## monoclinic AuSbTe₃ (P2₁/m)
r2SCAN+rVV10 results
net moment: 0.00 μB/atom